Relaxed structures from a DFT study of the gas-phase protolysis Rh(CH2CHCH2)3 + PH3 → Rh(CH2CHCH2)2(PH2) + CH3CHCH2

They can include metastable forms and fragments. Learned potentials proposed many of the starting structures.

A free molecule (6 C, 12 H, 1 P and 1 Rh atoms, singlet), relaxed in ωB97X-D3(BJ):
20
pbc="F F F"
Rh -0.125 0.021 -0.067
C -1.542 -0.176 1.592
H -1.484 -1.255 1.78
H -2.55 0.242 1.534
C -0.459 0.652 1.937
H -0.623 1.729 2.053
C 0.876 0.171 1.783
H 1.101 -0.881 1.999
H 1.704 0.86 1.966
C -1.353 -1.158 -1.463
H -2.362 -0.849 -1.746
H -1.271 -2.136 -0.972
C -0.239 -0.618 -2.121
H -0.382 0.198 -2.838
C 1.07 -0.845 -1.598
H 1.912 -0.332 -2.071
H 1.317 -1.821 -1.162
P 1.024 1.893 -0.655
H 2.414 1.632 -0.485
H 0.973 2.673 0.534

The products' complex (9 C, 18 H, 1 P and 1 Rh atoms, singlet), relaxed in ωB97X-D3(BJ):
29
pbc="F F F"
Rh -0.348 0.186 0.179
C 0.614 0.939 2.132
H 1.171 0.059 2.462
H 1.163 1.884 2.179
C -0.785 0.975 2.163
H -1.26 1.96 2.108
C -1.608 -0.164 1.907
H -2.679 0.015 1.778
H -1.364 -1.134 2.345
C 1.753 -1.673 -1.5
H 0.839 -1.987 -2.02
H 2.429 -2.543 -1.437
C 1.456 -1.192 -0.102
H 2.26 -0.626 0.381
C 0.51 -1.788 0.716
H 0.632 -1.768 1.8
H -0.118 -2.594 0.33
C -1.46 1.857 -0.612
H -2.025 2.475 0.092
H -2.039 1.538 -1.482
C -0.062 2.097 -0.746
H 0.431 2.804 -0.071
C 0.723 1.207 -1.494
H 0.315 0.71 -2.377
H 1.81 1.317 -1.459
P -1.875 -0.963 -1.213
H -1.228 -2.207 -1.448
H 2.258 -0.909 -2.107
H -1.513 -0.476 -2.504
